Calculated properties

Calculations on the N<sub>2</sub>OTaY (010) surface in Pmc2<sub>1</sub> (6.1 Å slab) with vdW-DF3-opt2 yield an E<sub>vac</sub> − E<sub>VBM</sub> of 5.42 eV.
Calculations on a two-dimensional crystal of Hf<sub>3</sub>Se<sub>8</sub>Sn in P2/m (1L nanosheet) with SCAN+rVV10 yield an E<sub>vac</sub> − E<sub>VBM</sub> of 6.05 eV.
With DFT (PBEsol), we obtain for the (110) surface of Li2CaBr4 in C2/m (8.1 Å film) an E<sub>vac</sub> − E<sub>VBM</sub> of 7.06 eV.
With r2SCAN+rVV10, we obtain for the BeSe<sub>2</sub>Zn (110) surface in Pmn2<sub>1</sub> (10.2 Å slab) an E<sub>vac</sub> − E<sub>VBM</sub> of 5.61 eV.
Calculations on the BaNOY (110) surface in Pca2<sub>1</sub> (10.9 Å slab) with r2SCAN meta-GGA yield an E<sub>vac</sub> − E<sub>VBM</sub> of 2.16 eV.
Calculations on the (010) surface of Cs2In2As2O in C2/m (4.3 Å film) with r2SCAN meta-GGA yield an E<sub>vac</sub> − E<sub>VBM</sub> of 2.63 eV.
With SCAN+rVV10, we obtain for the CdO<sub>3</sub>Sr<sub>2</sub> (10-10) surface in P-3m1 (9.2 Å slab) an E<sub>vac</sub> − E<sub>VBM</sub> of 4.27 eV.
With DFT-LDA, we obtain for the HNSr (001) surface in Cmcm (8.1 Å slab) an E<sub>vac</sub> − E<sub>VBM</sub> of 2.94 eV.
With DFT (PBEsol), we obtain for the Cl<sub>6</sub>KV (110) surface in F-43m (17.0 Å slab) an E<sub>vac</sub> − E<sub>VBM</sub> of 7.23 eV.
Calculations on Se<sub>S</sub> (site 2 of 2) in a sheet of MoS<sub>4</sub>Te<sub>4</sub>W<sub>3</sub> (1 out of 12) with r2SCAN meta-GGA yield an E<sub>vac</sub> − E<sub>VBM</sub> of 5.22 eV.
With DFT (PBEsol), we obtain for the Cd<sub>5</sub>SSe<sub>4</sub> (100) surface in I-4m2 (4.3 Å slab) an E<sub>vac</sub> − E<sub>VBM</sub> of 5.72 eV.
With HISS, we obtain for the O′3-type Co<sub>2</sub>Na<sub>3</sub>O<sub>6</sub>Sb (010) surface (9.1 Å slab) an E<sub>vac</sub> − E<sub>VBM</sub> of 5.73 eV.
With HISS, we obtain for the (11-20) surface of CdAlSbS in R3m (10.6 Å film) an E<sub>vac</sub> − E<sub>VBM</sub> of 5.77 eV.
Calculations on a sheet of BiSb3S3Te3 with r2SCAN meta-GGA (remark: doubtful: this method may have relaxed the cell to another structure than the given one) yield an E<sub>vac</sub> − E<sub>VBM</sub> of 5.48 eV.
Calculations on a sheet of HBiSe2O6 in Cc (1 layer) with HSEsol+SOC yield an E<sub>vac</sub> − E<sub>VBM</sub> of 7.02 eV.
With DFT (PBEsol), we obtain for the Ag<sub>3</sub>AuS<sub>2</sub> (010) surface in Ibam (12.7 Å slab) an E<sub>vac</sub> − E<sub>VBM</sub> of 4.98 eV.
Calculations on the O<sub>5</sub>TiV<sub>2</sub> (001) surface in Cmcm (14.6 Å slab) with r2SCAN meta-GGA yield an E<sub>vac</sub> − E<sub>VBM</sub> of 3.85 eV.
With DFT (PBEsol), we obtain for the PRbS<sub>3</sub> (110) surface in Immm (5.4 Å slab) an E<sub>vac</sub> − E<sub>VBM</sub> of 5.28 eV.
With N12-SX, we obtain for the Ga<sub>2</sub>PoSe<sub>4</sub> (100) surface in I4/m (7.5 Å slab) an E<sub>vac</sub> − E<sub>VBM</sub> of 6.02 eV.
With HSEsol, we obtain for the distorted perovskite CaHfS<sub>3</sub> (100) surface (13.9 Å slab) an E<sub>vac</sub> − E<sub>VBM</sub> of 6.79 eV.
Calculations on the AgAsIn<sub>2</sub>Se<sub>2</sub> (100) surface in I-4m2 (8.5 Å slab) with r2SCAN meta-GGA yield an E<sub>vac</sub> − E<sub>VBM</sub> of 4.70 eV.
Calculations on the (010) surface of In4GaP4Sb in Imm2 (4.2 Å film) with HSE06 hybrid DFT yield an E<sub>vac</sub> − E<sub>VBM</sub> of 4.95 eV.
Calculations on the Ba<sub>2</sub>Li<sub>2</sub>S<sub>5</sub>Th (100) surface in C2/m (12.0 Å slab) with HSE06 hybrid DFT yield an E<sub>vac</sub> − E<sub>VBM</sub> of 5.37 eV.
With DFT (PBEsol), we obtain for the Al<sub>4</sub>AsPSb<sub>2</sub> (010) surface in Cm (6.2 Å slab) an E<sub>vac</sub> − E<sub>VBM</sub> of 5.21 eV.
Calculations on a sheet of In2TeS in R3m (2 layers) with HSE06+D3 (remark: doubtful) yield an E<sub>vac</sub> − E<sub>VBM</sub> of 6.13 eV.
Calculations on the AlBiTe<sub>3</sub> (001) surface in P2<sub>1</sub>/m (21.4 Å slab) with DFT-LDA yield an E<sub>vac</sub> − E<sub>VBM</sub> of 4.35 eV.
Calculations on the RbSb (001) surface in P2<sub>1</sub>2<sub>1</sub>2<sub>1</sub> (12.7 Å slab) with r2SCAN meta-GGA yield an E<sub>vac</sub> − E<sub>VBM</sub> of 2.24 eV.
Calculations on the hexagonal H<sub>3</sub>HoO<sub>3</sub> (0001) surface (3.5 Å slab) with PBEsol+SOC yield an E<sub>vac</sub> − E<sub>VBM</sub> of 3.78 eV.
Calculations on the AgAs<sub>2</sub>AuCa<sub>2</sub> (11-20) surface in P-6m2 (8.8 Å slab) with MS0 yield an E<sub>vac</sub> − E<sub>VBM</sub> of 4.08 eV.
With r2SCAN meta-GGA, we obtain for the (001) surface of IrPTe in P213 (9.0 Å film) an E<sub>vac</sub> − E<sub>VBM</sub> of 5.00 eV.
With HLE16, we obtain for the AsBaO<sub>6</sub>V (11-20) surface in P312 (10.0 Å slab) an E<sub>vac</sub> − E<sub>VBM</sub> of 8.94 eV.
Calculations on the As<sub>4</sub>BiLa<sub>5</sub> (110) surface in I4/mmm (9.3 Å slab) with HSE12s (remark: doubtful: the k-points may have missed a band edge, or a crossing of bands) yield an E<sub>vac</sub> − E<sub>VBM</sub> of 3.84 eV.